mBEEF run on CaCuSb (P63/mmc), neutral H interstitial, 24-atom cell, from the pure elements (remark: doubtful: it includes the strain energy of another functional's geometry) finished: E_f = 0.54 eV
hybrid DFT (HSE06) run on Ru6CuIr2Co6 (Cm) (remark: not the ground state) finished: net magnetization = 1.31 μ_B/atom
DFT-LDA run on GeS, 2D form finished: theoretical largest energy gap near the Fermi level = 2.348 eV, theoretical electronic gap between occupied and empty levels = 2.348 eV
SevenNet-l3i5 (machine-learned potential) run on Mg2LaZn4 (I4/mmm) (remark: without LO-TO splitting) finished: highest-frequency Γ mode without LO–TO splitting = 324 cm⁻¹